Computed values

GeAs2Te4 (space group R-3m), sheet, 1 layer; HSE06; ionization potential 4.90 eV
Cd4SnS3Te2(11-20) slab (space group R3m, no. 160), 4.1 Å thick film; HSE06 (remark: doubtful: this k-mesh is coarse for a metal); ionization potential 5.88 eV
CdZnSeTe(010) slab (space group Cc, no. 9), 8.6 Å thick film; HSE06; ionization potential 6.01 eV
SrCuO6I(11-20) slab (space group P312, no. 149), 5.1 Å thick film; r2SCAN+D4; ionization potential 6.34 eV
AgZn2GaS4(100) slab (space group I-42m, no. 121), 5.5 Å thick film; HISS; ionization potential 7.10 eV
Rb2NiH4, film, in (100) orientation,, thickness: approx. 9 Å, indexing: ordered cell, substitution: Cl for outermost H; HSE12; ionization potential 6.33 eV
Pb3CdS2Se2 (space group R-3m), (11-20) surface, 6.2 Å film; r²SCAN; ionization potential 4.96 eV
Ga5P2As2Sb(100) slab (space group C2, no. 5), 13.4 Å thick film; LDA; ionization potential 4.96 eV
TlNiGaF6(11-20) slab (space group P312, no. 149), 10.4 Å thick film; SOGGA; ionization potential 6.09 eV
Pb4CdTe5 (space group C2/m), (100) surface, 3.9 Å film; vdW-DF; ionization potential 4.24 eV
Cs3RbNa2As2(11-20) slab (space group P3m1, no. 156), 5.4 Å thick film; r²SCAN; ionization potential 1.86 eV
MgCdZnTe3 (space group Cm), (010) surface, 6.7 Å film; PBEsol; ionization potential 5.38 eV
AlSb (space group P42/mnm), (100) surface, 11.2 Å film; SOGGA; ionization potential 4.91 eV; vs measured: AlSb (phase not stated): ionisation energy = 5.22 eV (photothreshold)
CdBr2 (space group R-3m), sheet, 2 layers; rVV10; ionization potential 7.30 eV
La2YScO6(010) slab (space group P21/c, no. 14), 11.8 Å thick film; r²SCAN; ionization potential 5.58 eV
Cs2CaCl2I2 (space group I4/mmm), (100) surface, 10.8 Å film; PBEsol; ionization potential 5.48 eV
In2PAs(010) slab (space group Cm, no. 8), 10.6 Å thick film; r²SCAN; ionization potential 5.24 eV
InGaSb2(110) slab (space group Pmc21, no. 26), 3.9 Å thick film; PBEsol; ionization potential 4.91 eV
Hf5S5Se3Te2 (space group Cm, no. 8), two-dimensional crystal, 2L; r2SCAN+D3(BJ); ionization potential 5.23 eV
Ga4P3Sb(010) slab (space group Cm, no. 8), 5.9 Å thick film; HSE06; ionization potential 5.58 eV
BaSrSi(110) slab (space group F-43m, no. 216), 8.2 Å thick film; MS-B86bl; ionization potential 2.47 eV
Mg2CuAs2O8(001) slab (space group P-1, no. 2), 18.6 Å thick film; r2SCAN+D3(BJ)-ATM; ionization potential 7.59 eV
MgZn2SSe2 (space group Imm2), (010) surface, 10.0 Å film; r²SCAN; ionization potential 6.10 eV
Sn3S4Se2 (space group C2/m, no. 12), two-dimensional crystal, layer number N = 1; r2SCAN+D3(BJ); ionization potential 6.48 eV
Sr2Sn3O8(110) slab (space group C2/m, no. 12), 5.6 Å thick film; HISS; ionization potential 6.97 eV
WTi2SiC4(11-20) slab (space group P3m1, no. 156), 4.8 Å thick film; r²SCAN; ionization potential 4.18 eV
Ruddlesden-Popper barium orthostannate(100) slab (space group I4/mmm, no. 139), 6.2 Å thick film; HSE06; ionization potential 4.68 eV
Li2Ba2SbBi(11-20) slab (space group P-6m2, no. 187), 7.4 Å thick film; HSE06; ionization potential 3.57 eV
CaAlSiH(11-20) slab (space group P3m1, no. 156), 4.1 Å thick film; HSE06; ionization potential 4.14 eV
Cd2HgTe3, (010) film, about 14 Å thick ({110} on the underlying cubic axes); r²SCAN; ionization potential 5.21 eV
PbMnBr4 (space group P2/m, no. 10), two-dimensional crystal, 3L; LDA+U; ionization potential 6.81 eV
CaPb2Te3, (010) film, about 10 Å thick; WC; ionization potential 4.47 eV